| compound | method | Re–F interatomic distance for the bond that reacts in the first reactant [Å] | Mayer bond order of the reacting Re-F bond in the first reactant | Re Hirshfeld charge (first reactant) [e] | length of the reacting Al–I bond in the second reactant [Å] | Mayer bond order of the reacting Al-I bond in the second reactant | q(Al) (Hirshfeld, second reactant) [e] |
|---|---|---|---|---|---|---|---|
| gas-phase formation of ReF5I and AlFI2 from ReF6 and AlI3 via ligand exchange | ωB97X-D3(BJ) | 1.82 | 1.07 | 0.92 | 2.43 | 1.29 | 0.35 |